Calculated properties

[r²SCAN] tetragonal zirconium niobium silicide (ZrNbSi) (space group No. 139): field gradient Vzz (Zr) = -5.16 ×10²¹ V/m², field gradient's asymmetry (Zr) = 0.00, quadrupole coupling size (Zr) = 22.0 MHz, highest NQR line (Zr) = 6.59 MHz, field gradient Vzz (Nb) = -3.76 ×10²¹ V/m², field gradient's asymmetry (Nb) = 0.39
[r²SCAN] Ir2InGa2 (space group P4/mbm): field gradient Vzz (In) = 26.4 ×10²¹ V/m², field gradient's asymmetry (In) = 0.00, quadrupole coupling size (In) = 493 MHz, highest NQR line (In) = 82.2 MHz, field gradient Vzz (Ga) = -6.10 ×10²¹ V/m², field gradient's asymmetry (Ga) = 0.65
[r²SCAN] cubic Ba-Rh-Pt-Zn compound Ba₂RhPtZn₆ (space group No. 225): field gradient Vzz (Ba) = 0.00 ×10²¹ V/m², field gradient Vzz (Rh) = 0.00 ×10²¹ V/m², field gradient Vzz (Pt) = 0.00 ×10²¹ V/m², field gradient Vzz (Zn) = -14.1 ×10²¹ V/m², field gradient's asymmetry (Zn) = 0.00, quadrupole coupling size (Zn) = 41.5 MHz
[r2SCAN+U] orthorhombic calcium iron oxide (Ca₃Fe₂O₇) (space group No. 36): field gradient Vzz (Fe) = -2.00 ×10²¹ V/m², field gradient's asymmetry (Fe) = 0.13